crystal & space group & case & method & remark & most stable charge state (at the core, Fermi level at mid-gap) [e] & most stable charge state (in the bulk, Fermi level at mid-gap) [e] & transition level above the bulk valence band (0/-1, at the core) [eV] & transition level above the bulk valence band (-1/-2, at the core) [eV] & transition level above the bulk valence band (+1/0, in the bulk) [eV] & transition level above the bulk valence band (0/-1, in the bulk) [eV] \\
\hline
Si & Fd-3m & Mg on Si's site at the 30° Shockley partial, Burgers vector 1/6⟨112⟩, line along ⟨110⟩, glide plane (111), core structure: glide set, with its core atoms paired along the line, one defect per 15.4 Å of line & HSE06 on r2SCAN geometries & not checked against measurements & 0.00 & -1 & 0.64 & 0.99 & 0.24 & 0.45 \\